{"formula": "WVN2", "sg": "P63/mmc, #194", "case": "uniaxial strain ∥ [11-20]: +3.6%, transverse dimensions constant", "xc": "PBE", "⟨dNN⟩ [angstrom]": 2.113, "shortest bond length from N to its first coordination sphere [angstrom]": 2.083, "longest N bond length in the first coordination shell [angstrom]": 2.214}
{"formula": "SiC", "sg": "F-43m, #216", "case": "at the lattice parameters of GeC", "xc": "r2SCAN", "⟨dNN⟩ [angstrom]": 1.979, "average Si-site bond length (4 nearest neighbors) [angstrom]": 1.979}
{"formula": "CdSiCS", "sg": "P3m1", "case": "-1.5% uniaxial strain along [0001], other dimensions held", "xc": "PBEsol", "⟨dNN⟩ [angstrom]": 2.069, "shortest bond length from C to its first coordination sphere [angstrom]": 1.974, "longest C bond length in the first coordination shell [angstrom]": 2.173}
{"formula": "Fe4CoPt2Ni", "sg": "Amm2, #38", "case": "+5.4% shear, axes [001] and [010]", "xc": "PBEsol", "⟨dNN⟩ [angstrom]": 2.468, "shortest bond length from Co to its first coordination sphere [angstrom]": 2.393, "longest Co bond length in the first coordination shell [angstrom]": 2.743}
{"formula": "alpha-quartz GeO2", "xc": "PBEsol", "remark": "doubtful", "⟨dNN⟩ [angstrom]": 1.751, "average Ge-site bond length (4 nearest neighbors) [angstrom]": 1.754}
{"formula": "AlBNP", "sg": "Cm", "case": "+1% uniaxial strain along [001], other dimensions held", "xc": "r2SCAN", "⟨dNN⟩ [angstrom]": 1.801, "shortest bond length from B to its first coordination sphere [angstrom]": 1.584, "longest B bond length in the first coordination shell [angstrom]": 1.983}
{"formula": "BaCaTi2O6", "sg": "P4/mmm, #123", "case": "uniaxial strain ∥ [100]: +2.25%, transverse dimensions constant", "xc": "PBEsol", "⟨dNN⟩ [angstrom]": 2.110, "shortest bond length from Ca to its first coordination sphere [angstrom]": 2.684, "longest Ca bond length in the first coordination shell [angstrom]": 2.802}
{"formula": "Ta2NbSi6", "sg": "C222, #21", "case": "at the lattice parameters of Ta2NbGe6", "xc": "PBE", "⟨dNN⟩ [angstrom]": 2.671, "average Si-site bond length (10 nearest neighbors) [angstrom]": 2.806}
{"formula": "Cu3S2Se", "sg": "P-6m2", "case": "+2.4% uniaxial strain along [0001], other dimensions held", "xc": "PBEsol", "⟨dNN⟩ [angstrom]": 2.253, "shortest bond length from S to its first coordination sphere [angstrom]": 2.190, "longest S bond length in the first coordination shell [angstrom]": 2.357}
{"formula": "RuPd", "sg": "P4/mmm, #123", "case": "at the lattice parameters of MnPd", "xc": "PBE", "⟨dNN⟩ [angstrom]": 2.717, "average Ru-site bond length (12 nearest neighbors) [angstrom]": 2.760}
{"formula": "ordered PbS0.2Te0.8", "sg": "I4/mmm, #139", "case": "under biaxial strain of +2% in the (001) plane, other dimensions fixed", "xc": "PBEsol", "⟨dNN⟩ [angstrom]": 3.105, "shortest bond length from Te to its first coordination sphere [angstrom]": 3.151, "longest Te bond length in the first coordination shell [angstrom]": 3.311}
{"formula": "WMoN", "sg": "Imma, #74", "case": "+4.5% shear, axes [100] and [001]", "xc": "PBEsol", "⟨dNN⟩ [angstrom]": 2.102, "shortest bond length from W to its first coordination sphere [angstrom]": 2.098, "longest W bond length in the first coordination shell [angstrom]": 2.115}
{"formula": "ScBCO", "case": "atomically thin sheet, at the lattice parameters of GaBCO", "xc": "PBEsol", "⟨dNN⟩ [angstrom]": 1.773, "thickness t measured between outermost atomic centres [angstrom]": 3.146, "average Sc-site bond length (4 nearest neighbors) [angstrom]": 1.973}
{"formula": "InGaAl4As6", "sg": "P3m1, #156", "case": "at the lattice parameters of InGaAl4P6", "xc": "PBEsol", "⟨dNN⟩ [angstrom]": 2.377, "average As-site bond length (4 nearest neighbors) [angstrom]": 2.396}
{"formula": "gamma-WO3", "case": "+1.2% shear, axes [010] and [100]", "xc": "PBEsol", "remark": "doubtful: the cells may differ in a second way, such as a distortion that only some of them made, so their differences needn't come from the stated change", "⟨dNN⟩ [angstrom]": 1.810, "shortest bond length from W to its first coordination sphere [angstrom]": 1.789, "longest W bond length in the first coordination shell [angstrom]": 2.093}
{"formula": "ScHfIr4", "sg": "F-43m, #216", "case": "at the lattice parameters of ScHfCo4", "xc": "PBEsol", "⟨dNN⟩ [angstrom]": 2.526, "average Ir-site bond length (6 nearest neighbors) [angstrom]": 2.391}